Relaxed structures from a DFT study of these cases:
- a 2-atom Au cluster on bare RuAl(110)
- a single Au adatom on bare RuAl(110)
- a 3-atom Au cluster on bare RuAl(110)
- a 4-atom Au cluster on bare RuAl(110)
- a 5-atom Au cluster on bare RuAl(110)
- a 6-atom Au cluster on bare RuAl(110)

They can include metastable forms and reference structures, such as a clean host or a free molecule. Learned potentials proposed many of the starting structures, and made any amorphous part.

A slab (Al32AuRu32), relaxed in PBEsol with the first 32 atoms held:
65
Lattice="11.9071 0 0 -5.9535 8.4196 0 0 0 24.8" pbc="T T F"
Al 1.488 0 2
Al 4.465 0 2
Al 7.442 0 2
Al 10.419 0 2
Ru 0 2.105 2
Ru 2.977 2.105 2
Ru 5.954 2.105 2
Ru 8.93 2.105 2
Al -1.488 4.21 2
Al 1.488 4.21 2
Al 4.465 4.21 2
Al 7.442 4.21 2
Ru -2.977 6.315 2
Ru 0 6.315 2
Ru 2.977 6.315 2
Ru 5.954 6.315 2
Ru 0 0 4.105
Ru 2.977 0 4.105
Ru 5.954 0 4.105
Ru 8.93 0 4.105
Al -1.488 2.105 4.105
Al 1.488 2.105 4.105
Al 4.465 2.105 4.105
Al 7.442 2.105 4.105
Ru -2.977 4.21 4.105
Ru 0 4.21 4.105
Ru 2.977 4.21 4.105
Ru 5.954 4.21 4.105
Al -4.465 6.315 4.105
Al -1.488 6.315 4.105
Al 1.488 6.315 4.105
Al 4.465 6.315 4.105
Al 1.486 -0.001 6.198
Al 4.47 0.005 6.179
Al 7.436 0.006 6.178
Al 10.422 0 6.198
Ru 0.001 2.1 6.198
Ru 2.977 2.105 6.195
Ru 5.953 2.111 6.198
Ru 8.931 2.105 6.195
Al -1.483 4.205 6.177
Al 1.483 4.206 6.178
Al 4.467 4.211 6.198
Al 7.439 4.21 6.198
Ru -2.959 6.314 6.173
Ru 0 6.315 6.186
Ru 2.959 6.317 6.173
Ru 5.954 6.315 6.203
Ru 3.015 0.024 8.264
Ru 5.955 0.01 8.265
Ru 8.889 0.026 8.264
Al 1.467 2.068 8.305
Al 4.486 2.141 8.304
Al 7.417 2.143 8.302
Al 10.444 2.066 8.302
Ru -2.935 4.183 8.264
Ru -0.001 4.2 8.265
Ru 2.938 4.186 8.264
Ru 5.952 4.25 8.31
Al -4.344 6.313 8.256
Al -1.472 6.315 8.293
Al 1.472 6.314 8.293
Al 4.344 6.315 8.255
Ru 5.955 8.379 8.31
Au 5.954 6.316 10.179

A slab (Al32AuRu32), relaxed in PBEsol with the first 32 atoms held:
65
Lattice="11.9071 0 0 -5.9535 8.4196 0 0 0 24.8" pbc="T T F"
Al 1.488 0 2
Al 4.465 0 2
Al 7.442 0 2
Al 10.419 0 2
Ru 0 2.105 2
Ru 2.977 2.105 2
Ru 5.954 2.105 2
Ru 8.93 2.105 2
Al -1.488 4.21 2
Al 1.488 4.21 2
Al 4.465 4.21 2
Al 7.442 4.21 2
Ru -2.977 6.315 2
Ru 0 6.315 2
Ru 2.977 6.315 2
Ru 5.954 6.315 2
Ru 0 0 4.105
Ru 2.977 0 4.105
Ru 5.954 0 4.105
Ru 8.93 0 4.105
Al -1.488 2.105 4.105
Al 1.488 2.105 4.105
Al 4.465 2.105 4.105
Al 7.442 2.105 4.105
Ru -2.977 4.21 4.105
Ru 0 4.21 4.105
Ru 2.977 4.21 4.105
Ru 5.954 4.21 4.105
Al -4.465 6.315 4.105
Al -1.488 6.315 4.105
Al 1.488 6.315 4.105
Al 4.465 6.315 4.105
Al 1.482 0.001 6.179
Al 4.465 0 6.179
Al 7.448 0.001 6.179
Al 10.419 0.003 6.197
Ru 0 2.106 6.189
Ru 2.979 2.104 6.187
Ru 5.951 2.104 6.187
Ru 8.931 2.106 6.189
Al -1.488 4.211 6.186
Al 1.487 4.212 6.175
Al 4.465 4.21 6.189
Al 7.443 4.212 6.176
Ru -2.974 6.317 6.19
Ru -0.002 6.317 6.19
Ru 2.98 6.317 6.201
Ru 5.951 6.317 6.201
Ru -0.012 0.018 8.303
Ru 2.975 0 8.251
Ru 5.956 0.001 8.251
Ru 8.943 0.019 8.303
Al -1.488 2.138 8.306
Al 1.469 2.082 8.296
Al 4.465 2.096 8.304
Al 7.462 2.083 8.296
Ru 0.015 4.223 8.26
Ru 2.948 4.175 8.26
Ru 5.982 4.174 8.26
Ru 8.916 4.224 8.261
Al 4.465 6.233 8.317
Al -1.488 6.321 8.308
Al 1.498 6.328 8.3
Al 7.432 6.327 8.3
Au 4.465 7.767 10.379

A slab (Al32AuRu32, net moment 0.5 μB), relaxed in r2SCAN+rVV10 with the first 32 atoms held:
65
Lattice="11.9071 0 0 -5.9535 8.4196 0 0 0 24.8" pbc="T T F"
Al 1.488 0 2
Al 4.465 0 2
Al 7.442 0 2
Al 10.419 0 2
Ru 0 2.105 2
Ru 2.977 2.105 2
Ru 5.954 2.105 2
Ru 8.93 2.105 2
Al -1.488 4.21 2
Al 1.488 4.21 2
Al 4.465 4.21 2
Al 7.442 4.21 2
Ru -2.977 6.315 2
Ru 0 6.315 2
Ru 2.977 6.315 2
Ru 5.954 6.315 2
Ru 0 0 4.105
Ru 2.977 0 4.105
Ru 5.954 0 4.105
Ru 8.93 0 4.105
Al -1.488 2.105 4.105
Al 1.488 2.105 4.105
Al 4.465 2.105 4.105
Al 7.442 2.105 4.105
Ru -2.977 4.21 4.105
Ru 0 4.21 4.105
Ru 2.977 4.21 4.105
Ru 5.954 4.21 4.105
Al -4.465 6.315 4.105
Al -1.488 6.315 4.105
Al 1.488 6.315 4.105
Al 4.465 6.315 4.105
Al 1.486 0.002 6.179
Al 4.465 0.001 6.186
Al 7.444 0.002 6.179
Al 10.419 0.003 6.203
Ru -0.001 2.105 6.194
Ru 2.979 2.106 6.194
Ru 5.951 2.106 6.194
Ru 8.931 2.105 6.194
Al -1.488 4.21 6.188
Al 1.487 4.211 6.184
Al 4.465 4.211 6.192
Al 7.443 4.211 6.184
Ru -2.973 6.315 6.195
Ru -0.003 6.315 6.196
Ru 2.978 6.317 6.205
Ru 5.953 6.317 6.205
Ru -0.003 0.016 8.334
Ru 2.961 0.001 8.282
Ru 5.969 0.001 8.282
Ru 8.933 0.016 8.333
Al -1.488 2.13 8.285
Al 1.467 2.091 8.278
Al 4.465 2.084 8.293
Al 7.464 2.091 8.278
Ru -2.979 4.225 8.287
Ru 0.003 4.225 8.288
Ru 2.958 4.172 8.288
Ru 5.972 4.172 8.288
Al 4.465 6.241 8.289
Al -1.488 6.335 8.296
Al 1.494 6.317 8.278
Al 7.436 6.317 8.278
Au 4.464 7.68 10.399

A slab (Al32AuRu32), relaxed in RPBE with the first 32 atoms held:
65
Lattice="11.9071 0 0 -5.9535 8.4196 0 0 0 24.8" pbc="T T F"
Al 1.488 0 2
Al 4.465 0 2
Al 7.442 0 2
Al 10.419 0 2
Ru 0 2.105 2
Ru 2.977 2.105 2
Ru 5.954 2.105 2
Ru 8.93 2.105 2
Al -1.488 4.21 2
Al 1.488 4.21 2
Al 4.465 4.21 2
Al 7.442 4.21 2
Ru -2.977 6.315 2
Ru 0 6.315 2
Ru 2.977 6.315 2
Ru 5.954 6.315 2
Ru 0 0 4.105
Ru 2.977 0 4.105
Ru 5.954 0 4.105
Ru 8.93 0 4.105
Al -1.488 2.105 4.105
Al 1.488 2.105 4.105
Al 4.465 2.105 4.105
Al 7.442 2.105 4.105
Ru -2.977 4.21 4.105
Ru 0 4.21 4.105
Ru 2.977 4.21 4.105
Ru 5.954 4.21 4.105
Al -4.465 6.315 4.105
Al -1.488 6.315 4.105
Al 1.488 6.315 4.105
Al 4.465 6.315 4.105
Al 1.479 0.001 6.238
Al 4.465 0 6.236
Al 7.451 0.001 6.238
Ru -0.001 2.105 6.241
Ru 2.979 2.103 6.239
Ru 5.952 2.103 6.239
Ru 8.931 2.105 6.241
Al -1.488 4.212 6.242
Al 1.487 4.212 6.233
Al 4.465 4.209 6.244
Al 7.443 4.212 6.234
Ru -2.975 6.318 6.241
Ru -0.002 6.318 6.241
Al 10.419 0.003 6.26
Ru 2.981 6.316 6.255
Ru 5.949 6.317 6.255
Ru 2.969 0.001 8.368
Ru 5.961 0.001 8.368
Ru 8.948 0.013 8.436
Ru 11.89 0.013 8.436
Al -1.488 2.135 8.401
Al 1.466 2.087 8.393
Al 4.465 2.092 8.404
Al 7.464 2.087 8.394
Ru -2.985 4.225 8.38
Ru 0.009 4.225 8.38
Ru 2.956 4.177 8.376
Ru 5.974 4.177 8.376
Al -1.488 6.326 8.408
Al 1.498 6.324 8.396
Al 4.465 6.25 8.428
Al 7.432 6.323 8.396
Au 4.465 7.748 10.609

A slab (Al32Au2Ru32), relaxed in PBEsol with the first 32 atoms held:
66
Lattice="11.9071 0 0 -5.9535 8.4196 0 0 0 24.8" pbc="T T F"
Al 1.488 0 2
Al 4.465 0 2
Al 7.442 0 2
Al 10.419 0 2
Ru 0 2.105 2
Ru 2.977 2.105 2
Ru 5.954 2.105 2
Ru 8.93 2.105 2
Al -1.488 4.21 2
Al 1.488 4.21 2
Al 4.465 4.21 2
Al 7.442 4.21 2
Ru -2.977 6.315 2
Ru 0 6.315 2
Ru 2.977 6.315 2
Ru 5.954 6.315 2
Ru 0 0 4.105
Ru 2.977 0 4.105
Ru 5.954 0 4.105
Ru 8.93 0 4.105
Al -1.488 2.105 4.105
Al 1.488 2.105 4.105
Al 4.465 2.105 4.105
Al 7.442 2.105 4.105
Ru -2.977 4.21 4.105
Ru 0 4.21 4.105
Ru 2.977 4.21 4.105
Ru 5.954 4.21 4.105
Al -4.465 6.315 4.105
Al -1.488 6.315 4.105
Al 1.488 6.315 4.105
Al 4.465 6.315 4.105
Al 10.418 0.001 6.178
Ru -0.005 2.105 6.194
Ru 2.972 2.105 6.199
Ru 5.958 2.105 6.199
Ru 8.935 2.105 6.194
Al -1.488 4.209 6.178
Al 1.492 4.213 6.173
Al 4.466 4.213 6.203
Al 7.438 4.212 6.173
Ru -2.973 6.312 6.194
Ru -0.004 6.313 6.194
Ru 2.981 6.317 6.194
Ru 5.95 6.317 6.194
Al -4.46 8.417 6.173
Al -1.489 8.417 6.204
Al 1.484 8.417 6.173
Ru 0.013 0.007 8.245
Ru 8.918 0.006 8.246
Al 4.466 2.105 8.247
Ru 0.011 4.204 8.246
Ru 8.917 4.204 8.245
Al -1.489 2.105 8.32
Al 1.494 2.107 8.301
Al 7.437 2.105 8.301
Ru 5.972 4.25 8.306
Ru 2.96 4.25 8.305
Al -4.465 6.315 8.298
Al -1.489 6.29 8.325
Al 1.488 6.313 8.297
Al 4.466 6.341 8.325
Ru -2.995 8.38 8.306
Ru 0.019 8.379 8.306
Au 4.466 0.691 10.377
Au 4.465 3.52 10.378

A slab (Al32Au2Ru32), relaxed in PBEsol with the first 32 atoms held:
66
Lattice="11.9071 0 0 -5.9535 8.4196 0 0 0 24.8" pbc="T T F"
Al 1.488 0 2
Al 4.465 0 2
Al 7.442 0 2
Al 10.419 0 2
Ru 0 2.105 2
Ru 2.977 2.105 2
Ru 5.954 2.105 2
Ru 8.93 2.105 2
Al -1.488 4.21 2
Al 1.488 4.21 2
Al 4.465 4.21 2
Al 7.442 4.21 2
Ru -2.977 6.315 2
Ru 0 6.315 2
Ru 2.977 6.315 2
Ru 5.954 6.315 2
Ru 0 0 4.105
Ru 2.977 0 4.105
Ru 5.954 0 4.105
Ru 8.93 0 4.105
Al -1.488 2.105 4.105
Al 1.488 2.105 4.105
Al 4.465 2.105 4.105
Al 7.442 2.105 4.105
Ru -2.977 4.21 4.105
Ru 0 4.21 4.105
Ru 2.977 4.21 4.105
Ru 5.954 4.21 4.105
Al -4.465 6.315 4.105
Al -1.488 6.315 4.105
Al 1.488 6.315 4.105
Al 4.465 6.315 4.105
Al 7.435 -0.001 6.206
Ru 0.002 2.103 6.184
Ru 2.957 2.104 6.175
Ru 5.949 2.109 6.202
Ru 8.953 2.105 6.168
Al -1.486 4.215 6.169
Al 1.484 4.212 6.172
Al 4.463 4.208 6.188
Al 7.446 4.207 6.209
Ru -2.979 6.314 6.203
Ru 0.002 6.315 6.196
Ru 2.972 6.314 6.192
Ru 5.959 6.304 6.207
Al -4.469 8.413 6.182
Al -1.483 8.418 6.197
Al 4.469 8.41 6.169
Al 7.571 2.072 8.23
Ru -0.006 4.221 8.246
Ru 5.937 0.045 8.32
Ru 11.882 0.009 8.257
Al -1.482 2.12 8.287
Al 1.47 2.103 8.299
Al 4.361 2.109 8.267
Ru -2.928 4.231 8.302
Ru 2.927 4.229 8.253
Ru 5.944 4.172 8.316
Al 4.484 6.264 8.297
Al 7.422 6.327 8.334
Al -1.469 6.354 8.303
Al 1.463 6.356 8.307
Ru -3.003 8.411 8.264
Ru 3.035 8.382 8.262
Au 6.034 2.177 10.182
Au 7.425 4.658 10.44

A slab (Al32Au2Ru32), relaxed in PBEsol with the first 32 atoms held:
66
Lattice="11.9071 0 0 -5.9535 8.4196 0 0 0 24.8" pbc="T T F"
Al 1.488 0 2
Al 4.465 0 2
Al 7.442 0 2
Al 10.419 0 2
Ru 0 2.105 2
Ru 2.977 2.105 2
Ru 5.954 2.105 2
Ru 8.93 2.105 2
Al -1.488 4.21 2
Al 1.488 4.21 2
Al 4.465 4.21 2
Al 7.442 4.21 2
Ru -2.977 6.315 2
Ru 0 6.315 2
Ru 2.977 6.315 2
Ru 5.954 6.315 2
Ru 0 0 4.105
Ru 2.977 0 4.105
Ru 5.954 0 4.105
Ru 8.93 0 4.105
Al -1.488 2.105 4.105
Al 1.488 2.105 4.105
Al 4.465 2.105 4.105
Al 7.442 2.105 4.105
Ru -2.977 4.21 4.105
Ru 0 4.21 4.105
Ru 2.977 4.21 4.105
Ru 5.954 4.21 4.105
Al -4.465 6.315 4.105
Al -1.488 6.315 4.105
Al 1.488 6.315 4.105
Al 4.465 6.315 4.105
Al 1.489 0 6.191
Al 7.441 0 6.209
Ru 0.004 2.108 6.184
Ru 2.974 2.108 6.184
Ru 5.955 2.099 6.198
Ru 8.929 2.098 6.197
Al -1.49 4.21 6.186
Al 1.489 4.214 6.178
Al 4.465 4.21 6.187
Al 7.442 4.205 6.178
Ru -2.98 6.311 6.184
Ru 0.003 6.32 6.204
Ru 2.973 6.322 6.204
Ru 5.957 6.311 6.184
Al -1.499 8.418 6.16
Al 4.477 8.418 6.16
Ru 3.011 0.001 8.257
Ru 5.893 0.01 8.303
Ru 8.99 0.011 8.3
Ru 11.876 0.002 8.257
Al -1.484 2.133 8.291
Al 1.49 2.074 8.3
Al 4.46 2.135 8.29
Al 7.441 2.078 8.336
Ru 0.019 4.201 8.261
Ru 2.957 4.205 8.262
Ru 5.977 4.209 8.263
Ru 8.907 4.208 8.263
Al -4.465 6.346 8.3
Al -1.498 6.283 8.289
Al 4.475 6.285 8.289
Al 1.486 6.327 8.351
Au 1.493 8.147 10.366
Au 1.534 8.008 12.862

A slab (Al32Au2Ru32), relaxed in PBEsol with the first 32 atoms held:
66
Lattice="11.9071 0 0 -5.9535 8.4196 0 0 0 24.8" pbc="T T F"
Al 1.488 0 2
Al 4.465 0 2
Al 7.442 0 2
Al 10.419 0 2
Ru 0 2.105 2
Ru 2.977 2.105 2
Ru 5.954 2.105 2
Ru 8.93 2.105 2
Al -1.488 4.21 2
Al 1.488 4.21 2
Al 4.465 4.21 2
Al 7.442 4.21 2
Ru -2.977 6.315 2
Ru 0 6.315 2
Ru 2.977 6.315 2
Ru 5.954 6.315 2
Ru 0 0 4.105
Ru 2.977 0 4.105
Ru 5.954 0 4.105
Ru 8.93 0 4.105
Al -1.488 2.105 4.105
Al 1.488 2.105 4.105
Al 4.465 2.105 4.105
Al 7.442 2.105 4.105
Ru -2.977 4.21 4.105
Ru 0 4.21 4.105
Ru 2.977 4.21 4.105
Ru 5.954 4.21 4.105
Al -4.465 6.315 4.105
Al -1.488 6.315 4.105
Al 1.488 6.315 4.105
Al 4.465 6.315 4.105
Al 1.489 0 6.209
Al 7.443 0 6.191
Ru 0.001 2.099 6.196
Ru 2.976 2.099 6.196
Ru 5.957 2.108 6.183
Ru 8.927 2.108 6.183
Al -1.487 4.21 6.186
Al 1.488 4.205 6.179
Al 4.465 4.21 6.186
Al 7.442 4.214 6.181
Ru -2.98 6.321 6.202
Ru 0.004 6.311 6.184
Ru 2.973 6.311 6.184
Ru 5.957 6.321 6.202
Al -1.479 8.418 6.163
Al 4.455 8.418 6.163
Ru 3.032 0.013 8.306
Ru 5.923 0.003 8.257
Ru 8.961 0.002 8.258
Ru 11.854 0.011 8.303
Al -1.489 2.128 8.291
Al 1.488 2.083 8.331
Al 4.466 2.129 8.29
Al 7.442 2.076 8.3
Ru 0.02 4.209 8.264
Ru 2.956 4.21 8.263
Ru 5.967 4.198 8.261
Ru 8.918 4.198 8.262
Al -1.48 6.288 8.287
Al 1.488 6.344 8.301
Al 4.456 6.288 8.288
Al 7.442 6.312 8.342
Au -4.463 8.05 10.362
Au -4.404 7.791 12.847

A slab (Al32Au2Ru32, net moment 0.8 μB), relaxed in r2SCAN+rVV10 with the first 32 atoms held:
66
Lattice="11.9071 0 0 -5.9535 8.4196 0 0 0 24.8" pbc="T T F"
Al 1.488 0 2
Al 4.465 0 2
Al 7.442 0 2
Al 10.419 0 2
Ru 0 2.105 2
Ru 2.977 2.105 2
Ru 5.954 2.105 2
Ru 8.93 2.105 2
Al -1.488 4.21 2
Al 1.488 4.21 2
Al 4.465 4.21 2
Al 7.442 4.21 2
Ru -2.977 6.315 2
Ru 0 6.315 2
Ru 2.977 6.315 2
Ru 5.954 6.315 2
Ru 0 0 4.105
Ru 2.977 0 4.105
Ru 5.954 0 4.105
Ru 8.93 0 4.105
Al -1.488 2.105 4.105
Al 1.488 2.105 4.105
Al 4.465 2.105 4.105
Al 7.442 2.105 4.105
Ru -2.977 4.21 4.105
Ru 0 4.21 4.105
Ru 2.977 4.21 4.105
Ru 5.954 4.21 4.105
Al -4.465 6.315 4.105
Al -1.488 6.315 4.105
Al 1.488 6.315 4.105
Al 4.465 6.315 4.105
Al 10.418 0.001 6.183
Ru -0.005 2.105 6.198
Ru 2.974 2.105 6.208
Ru 5.957 2.105 6.208
Ru 8.936 2.105 6.198
Al -1.488 4.209 6.183
Al 1.491 4.213 6.176
Al 4.466 4.213 6.208
Al 7.439 4.213 6.176
Ru -2.972 6.313 6.198
Ru -0.005 6.313 6.198
Ru 2.982 6.316 6.198
Ru 5.949 6.316 6.198
Al -4.462 8.417 6.176
Al -1.488 8.417 6.209
Al 1.486 8.417 6.176
Al 4.465 2.105 8.246
Ru 0.014 0.006 8.275
Ru 8.917 0.006 8.276
Al -1.489 2.105 8.306
Al 1.491 2.106 8.283
Al 7.44 2.105 8.283
Ru 0.012 4.204 8.276
Ru 2.958 4.25 8.333
Ru 5.973 4.25 8.334
Ru 8.917 4.204 8.275
Al -4.465 6.315 8.279
Al -1.489 6.289 8.308
Al 1.489 6.314 8.278
Al 4.466 6.341 8.308
Ru -2.997 8.38 8.334
Ru 0.02 8.38 8.334
Au 4.466 0.689 10.406
Au 4.465 3.521 10.406

A slab (Al32Au2Ru32), relaxed in RPBE with the first 32 atoms held:
66
Lattice="11.9071 0 0 -5.9535 8.4196 0 0 0 24.8" pbc="T T F"
Al 1.488 0 2
Al 4.465 0 2
Al 7.442 0 2
Al 10.419 0 2
Ru 0 2.105 2
Ru 2.977 2.105 2
Ru 5.954 2.105 2
Ru 8.93 2.105 2
Al -1.488 4.21 2
Al 1.488 4.21 2
Al 4.465 4.21 2
Al 7.442 4.21 2
Ru -2.977 6.315 2
Ru 0 6.315 2
Ru 2.977 6.315 2
Ru 5.954 6.315 2
Ru 0 0 4.105
Ru 2.977 0 4.105
Ru 5.954 0 4.105
Ru 8.93 0 4.105
Al -1.488 2.105 4.105
Al 1.488 2.105 4.105
Al 4.465 2.105 4.105
Al 7.442 2.105 4.105
Ru -2.977 4.21 4.105
Ru 0 4.21 4.105
Ru 2.977 4.21 4.105
Ru 5.954 4.21 4.105
Al -4.465 6.315 4.105
Al -1.488 6.315 4.105
Al 1.488 6.315 4.105
Al 4.465 6.315 4.105
Al 1.495 -0.001 6.229
Al 7.436 -0.001 6.229
Al 10.419 0.001 6.233
Ru -0.005 2.105 6.243
Ru 8.935 2.105 6.242
Al -1.488 4.209 6.233
Al 1.495 4.211 6.23
Al 7.436 4.211 6.229
Ru -2.973 6.313 6.242
Ru -0.003 6.313 6.242
Ru 2.98 6.316 6.242
Ru 5.95 6.317 6.242
Ru 2.979 2.105 6.259
Ru 5.951 2.105 6.259
Al 4.465 4.212 6.265
Al -1.488 8.417 6.265
Ru 0.013 0.007 8.362
Ru 8.918 0.007 8.362
Al -1.489 2.105 8.42
Al 1.493 2.106 8.397
Al 4.465 2.105 8.404
Al 7.438 2.105 8.397
Ru 0.012 4.203 8.362
Ru 2.964 4.245 8.428
Ru 5.967 4.245 8.429
Ru 8.918 4.203 8.362
Al -4.465 6.315 8.39
Al -1.489 6.289 8.417
Al 1.488 6.314 8.39
Al 4.465 6.341 8.417
Ru -2.991 8.385 8.429
Ru 0.014 8.385 8.429
Au 4.465 0.62 10.61
Au 4.465 3.59 10.61

A slab (Al32Au2Ru32, net moment 0.8 μB), relaxed in r2SCAN+rVV10 with the first 32 atoms held:
66
Lattice="11.9071 0 0 -5.9535 8.4196 0 0 0 24.8" pbc="T T F"
Al 1.488 0 2
Al 4.465 0 2
Al 7.442 0 2
Al 10.419 0 2
Ru 0 2.105 2
Ru 2.977 2.105 2
Ru 5.954 2.105 2
Ru 8.93 2.105 2
Al -1.488 4.21 2
Al 1.488 4.21 2
Al 4.465 4.21 2
Al 7.442 4.21 2
Ru -2.977 6.315 2
Ru 0 6.315 2
Ru 2.977 6.315 2
Ru 5.954 6.315 2
Ru 0 0 4.105
Ru 2.977 0 4.105
Ru 5.954 0 4.105
Ru 8.93 0 4.105
Al -1.488 2.105 4.105
Al 1.488 2.105 4.105
Al 4.465 2.105 4.105
Al 7.442 2.105 4.105
Ru -2.977 4.21 4.105
Ru 0 4.21 4.105
Ru 2.977 4.21 4.105
Ru 5.954 4.21 4.105
Al -4.465 6.315 4.105
Al -1.488 6.315 4.105
Al 1.488 6.315 4.105
Al 4.465 6.315 4.105
Al 1.489 0 6.214
Al 4.474 -0.001 6.173
Al 7.442 0.002 6.197
Al 10.409 -0.001 6.172
Ru 0.002 2.1 6.198
Ru 2.975 2.1 6.198
Ru 5.956 2.108 6.189
Ru 8.928 2.109 6.189
Al -1.486 4.21 6.191
Al 1.488 4.207 6.185
Al 4.464 4.21 6.191
Al 7.442 4.213 6.189
Ru -2.977 6.32 6.203
Ru 0.005 6.312 6.188
Ru 2.972 6.312 6.188
Ru 5.954 6.321 6.204
Ru 3.023 0.014 8.332
Ru 5.926 0.002 8.285
Ru 8.957 0.003 8.285
Ru 11.862 0.014 8.329
Al -1.483 2.12 8.276
Al 1.489 2.089 8.304
Al 4.46 2.122 8.277
Al 7.441 2.077 8.288
Ru 0.018 4.211 8.292
Ru 2.959 4.212 8.292
Ru 5.957 4.192 8.291
Ru 8.927 4.189 8.29
Al -1.478 6.293 8.267
Al 1.488 6.344 8.286
Al 4.454 6.294 8.268
Al 7.443 6.29 8.295
Au -4.469 7.835 10.365
Au -4.445 7.259 12.805

A slab (Al32Au2Ru32), relaxed in RPBE with the first 32 atoms held:
66
Lattice="11.9071 0 0 -5.9535 8.4196 0 0 0 24.8" pbc="T T F"
Al 1.488 0 2
Al 4.465 0 2
Al 7.442 0 2
Al 10.419 0 2
Ru 0 2.105 2
Ru 2.977 2.105 2
Ru 5.954 2.105 2
Ru 8.93 2.105 2
Al -1.488 4.21 2
Al 1.488 4.21 2
Al 4.465 4.21 2
Al 7.442 4.21 2
Ru -2.977 6.315 2
Ru 0 6.315 2
Ru 2.977 6.315 2
Ru 5.954 6.315 2
Ru 0 0 4.105
Ru 2.977 0 4.105
Ru 5.954 0 4.105
Ru 8.93 0 4.105
Al -1.488 2.105 4.105
Al 1.488 2.105 4.105
Al 4.465 2.105 4.105
Al 7.442 2.105 4.105
Ru -2.977 4.21 4.105
Ru 0 4.21 4.105
Ru 2.977 4.21 4.105
Ru 5.954 4.21 4.105
Al -4.465 6.315 4.105
Al -1.488 6.315 4.105
Al 1.488 6.315 4.105
Al 4.465 6.315 4.105
Al 7.442 0 6.245
Ru 0.001 2.1 6.248
Ru 2.976 2.1 6.248
Ru 5.956 2.108 6.235
Ru 8.928 2.108 6.235
Al -1.488 4.21 6.242
Al 1.488 4.206 6.237
Al 4.465 4.21 6.242
Al 7.442 4.213 6.238
Ru 0.004 6.312 6.236
Ru 2.974 6.312 6.236
Al -1.482 8.419 6.224
Al 4.459 8.418 6.224
Al 1.488 0 6.269
Ru -2.98 6.319 6.254
Ru 5.957 6.319 6.254
Ru 3.018 0.009 8.431
Ru 5.931 0.001 8.374
Ru 8.953 0.001 8.375
Ru 11.866 0.007 8.433
Al -1.489 2.122 8.39
Al 1.488 2.086 8.428
Al 4.466 2.123 8.39
Al 7.442 2.082 8.4
Ru 0.016 4.209 8.383
Ru 2.961 4.209 8.382
Ru 5.964 4.201 8.38
Ru 8.92 4.201 8.381
Al -4.465 6.318 8.449
Al -1.48 6.293 8.385
Al 1.488 6.337 8.4
Al 4.457 6.293 8.385
Au -4.461 8.033 10.583
Au -4.415 7.818 13.141

A slab (Al32Au3Ru32), relaxed in PBEsol with the first 32 atoms held:
67
Lattice="11.9071 0 0 -5.9535 8.4196 0 0 0 24.8" pbc="T T F"
Al 1.488 0 2
Al 4.465 0 2
Al 7.442 0 2
Al 10.419 0 2
Ru 0 2.105 2
Ru 2.977 2.105 2
Ru 5.954 2.105 2
Ru 8.93 2.105 2
Al -1.488 4.21 2
Al 1.488 4.21 2
Al 4.465 4.21 2
Al 7.442 4.21 2
Ru -2.977 6.315 2
Ru 0 6.315 2
Ru 2.977 6.315 2
Ru 5.954 6.315 2
Ru 0 0 4.105
Ru 2.977 0 4.105
Ru 5.954 0 4.105
Ru 8.93 0 4.105
Al -1.488 2.105 4.105
Al 1.488 2.105 4.105
Al 4.465 2.105 4.105
Al 7.442 2.105 4.105
Ru -2.977 4.21 4.105
Ru 0 4.21 4.105
Ru 2.977 4.21 4.105
Ru 5.954 4.21 4.105
Al -4.465 6.315 4.105
Al -1.488 6.315 4.105
Al 1.488 6.315 4.105
Al 4.465 6.315 4.105
Ru 0.029 2.1 6.178
Ru 2.99 2.107 6.177
Ru 5.94 2.106 6.177
Ru 8.902 2.101 6.178
Al -1.488 4.215 6.222
Al 1.486 4.219 6.191
Al 4.466 4.215 6.164
Al 7.444 4.219 6.193
Ru -2.973 6.317 6.202
Ru -0.003 6.317 6.202
Ru 2.982 6.319 6.214
Ru 5.949 6.32 6.214
Al -4.461 8.414 6.174
Al -1.489 8.417 6.164
Al 1.485 8.413 6.174
Al 4.465 8.418 6.23
Al -1.488 2.126 8.143
Ru -2.949 8.385 8.245
Ru -0.027 8.386 8.245
Ru 0.084 0.015 8.321
Ru 8.846 0.015 8.322
Al 1.602 2.115 8.283
Al 4.465 2.092 8.292
Al 7.329 2.117 8.283
Ru 0.053 4.191 8.317
Ru 3.018 4.232 8.255
Ru 5.911 4.233 8.256
Ru 8.88 4.192 8.316
Al -1.488 6.24 8.305
Al 1.489 6.301 8.305
Al 7.441 6.3 8.305
Al 4.465 6.367 8.34
Au -0.041 2.093 10.203
Au 8.972 2.095 10.204
Au 4.465 8.039 10.466

A slab (Al32Au3Ru32), relaxed in PBEsol with the first 32 atoms held:
67
Lattice="11.9071 0 0 -5.9535 8.4196 0 0 0 24.8" pbc="T T F"
Al 1.488 0 2
Al 4.465 0 2
Al 7.442 0 2
Al 10.419 0 2
Ru 0 2.105 2
Ru 2.977 2.105 2
Ru 5.954 2.105 2
Ru 8.93 2.105 2
Al -1.488 4.21 2
Al 1.488 4.21 2
Al 4.465 4.21 2
Al 7.442 4.21 2
Ru -2.977 6.315 2
Ru 0 6.315 2
Ru 2.977 6.315 2
Ru 5.954 6.315 2
Ru 0 0 4.105
Ru 2.977 0 4.105
Ru 5.954 0 4.105
Ru 8.93 0 4.105
Al -1.488 2.105 4.105
Al 1.488 2.105 4.105
Al 4.465 2.105 4.105
Al 7.442 2.105 4.105
Ru -2.977 4.21 4.105
Ru 0 4.21 4.105
Ru 2.977 4.21 4.105
Ru 5.954 4.21 4.105
Al -4.465 6.315 4.105
Al -1.488 6.315 4.105
Al 1.488 6.315 4.105
Al 4.465 6.315 4.105
Al 1.487 0.002 6.182
Al 4.47 0.003 6.174
Al 7.439 0.011 6.16
Ru -0.007 2.1 6.211
Ru 2.983 2.105 6.206
Ru 5.946 2.11 6.21
Ru 8.937 2.104 6.206
Al -1.484 4.206 6.173
Al 1.487 4.199 6.16
Al 4.468 4.212 6.211
Al 7.441 4.208 6.182
Ru -2.958 6.314 6.184
Ru -0.003 6.314 6.19
Ru 2.949 6.315 6.169
Ru 5.964 6.315 6.203
Al 4.469 8.418 6.21
Ru 3.003 0.003 8.247
Ru -2.949 4.207 8.247
Ru 0.027 4.221 8.24
Al 4.34 6.315 8.205
Ru 0.026 8.41 8.241
Ru 8.871 0.029 8.293
Al -1.466 2.116 8.338
Al 1.473 2.064 8.304
Al 4.485 2.095 8.338
Al 7.426 2.146 8.304
Ru 2.916 4.183 8.294
Ru 5.982 4.249 8.331
Al -4.386 6.314 8.289
Al -1.471 6.316 8.31
Al 1.495 6.317 8.301
Ru -5.923 8.38 8.332
Au 5.787 6.316 10.207
Au 10.428 0.405 10.435
Au 4.474 3.809 10.435
